## Ir3Rh, (111) thin film, about 9 Å thick
HISS results
remark: doubtful
E_vac − E_F: 5.41 eV

## potassium hexafluoroplatinate(V) (R-3), (11-20) slab, 7.4 Å film
r2SCAN results
E_vac − E_F: 8.73 eV

## MnFeAl (P4/nmm), (110) slab, 7.9 Å film
PBEsol results
E_vac − E_F: 4.88 eV

## CrRh8 (I4/mmm), (110) slab, 11.3 Å film
vdW-DF-C09 results
E_vac − E_F: 4.90 eV